compound; space group; functional; result
La2Pd4ZnSn3; P-4m2; r2SCAN meta-GGA; "quadrupole coupling size (Zn) 11.9 MHz; highest NQR line (Zn) 3.57 MHz"
LaYGa2Al2; P-3m1, No. 164; r2SCAN meta-GGA; "quadrupole coupling size (Al) 1.47 MHz; highest NQR line (Al) 0.442 MHz"
CuNiS2; Pmn21, No. 31; r2SCAN meta-GGA; "quadrupole coupling size (Ni) 20.9 MHz; highest NQR line (Ni) 10.5 MHz"
NaNiCo2F8; Cmmm, No. 65; r2SCAN+U; "quadrupole coupling size (Ni) 8.70 MHz; highest NQR line (Ni) 4.36 MHz; field gradient Vzz (Co) 10.6 ×10²¹ V/m²; field gradient's asymmetry (Co) 0.51; quadrupole coupling size (Co) 107 MHz; highest NQR line (Co) 22.4 MHz"
InAlO3; P63/mmc, No. 194; r2SCAN meta-GGA; "quadrupole coupling size (Al) 6.81 MHz; highest NQR line (Al) 2.04 MHz"
MgAg5In2; I4/mmm, No. 139; r2SCAN meta-GGA; "quadrupole coupling size (In) 86.3 MHz; highest NQR line (In) 13.7 MHz"
Bi2NiRuO8; Cmmm, No. 65; r2SCAN+U; "quadrupole coupling size (Ni) 23.3 MHz; highest NQR line (Ni) 11.7 MHz; field gradient Vzz (Ru) 9.84 ×10²¹ V/m²; field gradient's asymmetry (Ru) 0.68; quadrupole coupling size (Ru) 109 MHz; highest NQR line (Ru) 30.5 MHz"
TaNbInC; P-3m1, No. 164; r2SCAN meta-GGA; "quadrupole coupling size (Nb) 33.4 MHz; highest NQR line (Nb) 5.56 MHz; field gradient Vzz (In) -20.3 ×10²¹ V/m²; field gradient's asymmetry (In) 0.00; quadrupole coupling size (In) 379 MHz; highest NQR line (In) 63.2 MHz"
TiRu3Ga2; P4/mmm, No. 123; r2SCAN meta-GGA; "quadrupole coupling size (Ga) 5.35 MHz; highest NQR line (Ga) 2.68 MHz"
ZnScRhO4; Imma, No. 74; r2SCAN meta-GGA; "quadrupole coupling size (Sc) 7.17 MHz; highest NQR line (Sc) 1.41 MHz; field gradient Vzz (Rh) -2.53 ×10²¹ V/m²; field gradient's asymmetry (Rh) 0.05"
Cs2MnRhH6; P-3m1, No. 164; r2SCAN meta-GGA; "quadrupole coupling size (H) 0.043 MHz; highest NQR line (H) 0.039 MHz"
Ca4BiNSe; Cmcm; r2SCAN+rVV10; "quadrupole coupling size (N) 0.841 MHz; highest NQR line (N) 0.631 MHz; field gradient Vzz (Se) -3.08 ×10²¹ V/m²; field gradient's asymmetry (Se) 0.34"
Mg2NiRh; P4/mmm, No. 123; r2SCAN meta-GGA; "quadrupole coupling size (Ni) 8.90 MHz; highest NQR line (Ni) 4.45 MHz; field gradient Vzz (Rh) 1.55 ×10²¹ V/m²; field gradient's asymmetry (Rh) 0.00"
Rb2KPuO5; Immm, No. 71; r2SCAN+U; "quadrupole coupling size (K) 4.38 MHz; highest NQR line (K) 2.19 MHz"
HfCoB4; Pbam, No. 55; r2SCAN meta-GGA; "quadrupole coupling size (Co) 35.8 MHz; highest NQR line (Co) 7.06 MHz"
RbNaWSe4; P21/m, No. 11; r2SCAN+rVV10; "quadrupole coupling size (Na) 1.20 MHz; highest NQR line (Na) 0.650 MHz; field gradient Vzz (W) 4.21 ×10²¹ V/m²; field gradient's asymmetry (W) 0.62"
ScPt7Ge2; I4/mmm, No. 139; r2SCAN meta-GGA; "quadrupole coupling size (Ge) 2.88 MHz; highest NQR line (Ge) 0.480 MHz"
SrCaRh2Zn; Imm2, No. 44; r2SCAN meta-GGA; "quadrupole coupling size (Ca) 2.81 MHz; highest NQR line (Ca) 0.565 MHz; field gradient Vzz (Rh) -9.10 ×10²¹ V/m²; field gradient's asymmetry (Rh) 0.38; field gradient Vzz (Zn) 8.94 ×10²¹ V/m²; field gradient's asymmetry (Zn) 0.51"
CaZrZn17; R3m, No. 160; r2SCAN meta-GGA; "quadrupole coupling size (Zr) 1.39 MHz; highest NQR line (Zr) 0.417 MHz"
Ba2Au4Ga3Ge; P-4m2, No. 115; r2SCAN meta-GGA; "quadrupole coupling size (Ge) 34.7 MHz; highest NQR line (Ge) 5.79 MHz"
Li2CaAl2Ge2; R-3m, No. 166; r2SCAN meta-GGA; "quadrupole coupling size (Ca) 0.413 MHz; highest NQR line (Ca) 0.089 MHz; field gradient Vzz (Al) -0.13 ×10²¹ V/m²; field gradient's asymmetry (Al) 0.00; quadrupole coupling size (Al) 0.471 MHz; highest NQR line (Al) 0.141 MHz"
Pd2Zn3Al; C2/c, No. 15; r2SCAN meta-GGA; "quadrupole coupling size (Al) 2.04 MHz; highest NQR line (Al) 0.605 MHz"
Sr2GdRuO6; I4/m, No. 87; r2SCAN meta-GGA; "quadrupole coupling size (Gd) 13.0 MHz; highest NQR line (Gd) 6.51 MHz; field gradient Vzz (Ru) 1.51 ×10²¹ V/m²; field gradient's asymmetry (Ru) 0.00; quadrupole coupling size (Ru) 16.8 MHz; highest NQR line (Ru) 5.03 MHz"
BeGaAlSe4; I-4; r2SCAN meta-GGA; "quadrupole coupling size (Ga) 4.91 MHz; highest NQR line (Ga) 2.46 MHz; field gradient Vzz (Al) 0.60 ×10²¹ V/m²; field gradient's asymmetry (Al) 0.00; quadrupole coupling size (Al) 2.13 MHz; highest NQR line (Al) 0.639 MHz"